Computed values

crystal, symmetry, experiment, theory, modulus of rigidity [GPa], Young's modulus (Y) [GPa]
ThTa2O7, C2/m, -, r2SCAN meta-GGA, 58, 158
Cu3Ni7, "R-3m, #166", -, DFT (PBEsol), 93, 242
Pt4Mn, "I4/m, #87", -, r2SCAN meta-GGA, 74, 199
Ir3Ge2, "Cmcm, #63", -, r2SCAN meta-GGA, 99, 263
Zr4O5N2, "I4cm, #108", -, r2SCAN meta-GGA, 115, 296
Mg7Al22O40, Cm, -, r2SCAN meta-GGA, 112, 284
Mo2S3, "P21/m, #11", -, r2SCAN+rVV10, 69, 172
Ti5GeSi2, "Cmcm, #63", -, r2SCAN meta-GGA, 99, 241
Nd4O4Se3, "Amm2, #38", -, r2SCAN meta-GGA, 35, 92
ZnLi2Br4, "Pnma, #62", -, r2SCAN+rVV10, 12, 32
LaAsTe, "Pnma, #62", -, r2SCAN+rVV10, 39, 97
RbBi5Nb4O18, Cm, -, r2SCAN+rVV10, 50, 119
HgTh2C, "R3m, #160", -, r2SCAN meta-GGA, 35, 92
CsSbTeO6, "Imma, #74", -, r2SCAN+rVV10, 91, 223
C, Fd-3m, "shear modulus 533.4 GPa (diamond), Young's modulus 1200 GPa (diamond, approximate value)", r2SCAN meta-GGA, 548, 1171
Dy3Sb2Se, Immm, -, r2SCAN+rVV10, 46, 115
Pd2Zr4O, "Fd-3m, #227", -, DFT (PBEsol), 38, 107
CrTeBr, "Pmmn, #59", -, r2SCAN+rVV10, 20, 49
YAsO3, "R3m, #160", -, r2SCAN meta-GGA, 22, 59
Pd5Y3, "P-62m, #189", -, r2SCAN meta-GGA, 29, 81
NiTaGe, "Pnma, #62", -, r2SCAN meta-GGA, 84, 223
Sc4SbS3, "P63/mmc, #194", -, r2SCAN meta-GGA, 57, 143
KHo2CuSe4, Cmcm, -, r2SCAN meta-GGA, 29, 74
SnAg2SrSe4, "I222, #23", -, r2SCAN+rVV10, 14, 38